DFT results

When N-site S (S(N)) in U2N2Te (I4/mmm) (1 in 10) is calculated with DFT-LDA (remark: doubtful: it includes the strain energy of another functional's geometry), the substitution energy is 2.6 eV.
When Al-site Hg (Hg(Al)) in CdAlAsSe (R3m) (1 in 7) is calculated with DFT-LDA (remark: doubtful: it includes the strain energy of another functional's geometry), the substitution energy is 2.1 eV.
When Zn-site In (In(Zn)) (next to 12 Zn) in TaZn7 (Fm-3m) (1 in 28) is calculated with r²SCAN, the substitution energy is 0.3 eV.
When Al-site Si (Si(Al)) (site 2 of 3) in ordered In0.2Ga0.2Al0.6N (Cm) (1 in 9) is calculated with vdW-DF2 (remark: doubtful: it includes the strain energy of another functional's geometry), the substitution energy is 2.6 eV.
We ran DFT-LDA on Al-site Ga (Ga(Al)) in CaCu2Al2 (I4/mmm) (1 in 10) (remark: doubtful: it includes the strain energy of another functional's geometry) and found that its substitution energy is -0.1 eV.
We ran r²SCAN on In-site Mg (Mg(In)) (site 1 of 2) in MnPt12In3 (P4/mmm) (1 in 6) and found that its substitution energy is -0.8 eV.
We ran MS-B86bl on Ru-site Au (Au(Ru)) in Ru2FeAl (R-3m) (1 in 16) (remark: doubtful: it includes the strain energy of another functional's geometry) and found that its substitution energy is 0.4 eV.
We ran MS0 on Ti-site Mg (Mg(Ti)) in TiCoNi2Al4 (P4/mmm) (1 in 4) (remark: doubtful: it includes the strain energy of another functional's geometry) and found that its substitution energy is 1.1 eV.
When O-site C (C(O)) in pyrite-type ruthenium dioxide (1 in 16) is calculated with SevenNet-0 (machine-learned potential) (remark: doubtful), the substitution energy is 4.5 eV.
When Cr-site Mn (Mn(Cr)) in YCr2O6 (P-31m) (1 in 6) is calculated with GGA-PBEsol, the substitution energy is 0.6 eV.
We ran AM05 on Sb-site Si (Si(Sb)) in Ca3SbBr3 (Pm-3m) (1 in 4) (remark: doubtful: it includes the strain energy of another functional's geometry) and found that its substitution energy is 2.4 eV.
We ran AM05 on As-site Te (Te(As)) in In2Ga5As2Sb5 (Imm2) (1 in 4) (remark: doubtful: it includes the strain energy of another functional's geometry) and found that its substitution energy is 0.3 eV.
We ran optB88-vdW on Ti substituting for Sr in SrSnO3 (Imma) (1 in 8) (remark: doubtful: it includes the strain energy of another functional's geometry) and found that its substitution energy is 2.2 eV.
We ran r²SCAN on Na substituting for Nb in cubic perovskite BaNbO3 (Pm-3m) (1 in 8) (remark: doubtful) and found that its substitution energy is 0.3 eV.
When Si-site Ge (Ge(Si)) in Ag2CdSiS4 (Pmn2_1) (1 in 4) is calculated with PBEsol+D3 (remark: doubtful: it includes the strain energy of another functional's geometry), the substitution energy is 1.1 eV.
When Ca substituting for Ba (5-fold site) in Ba2YO3F (P4/nmm) (1 in 8) is calculated with PET-OMat-S (machine-learned potential), the substitution energy is 0.1 eV.
We ran vdW-DF-cx on Cu-site Ag (Ag(Cu)) in KNa2Cu3P2 (R-3m) (1 in 12) (remark: doubtful: it includes the strain energy of another functional's geometry) and found that its substitution energy is 0.1 eV.
When Se-site Sb (Sb(Se)) (site 1 of 5) in ordered CdSe0.625Te0.375 (Pm) (1 in 10) is calculated with AM05 (remark: doubtful: it includes the strain energy of another functional's geometry), the substitution energy is 2.1 eV.
We ran GGA-PBEsol on Pd-site Bi (Bi(Pd)) in Pd3In (Pm-3m) (1 in 24) and found that its substitution energy is -0.2 eV.
When Ca-site Ba (Ba(Ca)) (next to 4 As and 6 Pt) in CaPtAs (Pmc2_1) (1 in 8) is calculated with r²SCAN, the substitution energy is 0.6 eV.
We ran GGA-PBEsol on La-site Hf (Hf(La)) in LaPd2Sb2 (Cmme) (1 in 6) and found that its substitution energy is 3.3 eV.
We ran r2SCAN+rVV10 on N substituting for S (site 2 of 6) in Mo3SnS6Se2 (P3m1) (1 in 18) and found that its substitution energy is 2.2 eV.
When K substituting for Rb in Rb2NaHoF6 (Fm-3m) (1 in 6) is calculated with SCAN+rVV10 (remark: doubtful: it includes the strain energy of another functional's geometry), the substitution energy is 0.2 eV.
When Si substituting for Ge (site 2 of 3) in Sn3Ge5 (Fmm2) (1 in 20) is calculated with PET-OMat-S (machine-learned potential), the substitution energy is 0.2 eV.